compound & symmetry & case & functional & energy of substitution [eV] \\
\hline
cubic Lu3Au3Sb4 & I-43d, #220 & As-on-Sb substitution (As_Sb), 1-in-16 replacement & MACE-MPA-0 (machine-learned potential) & 0.07 \\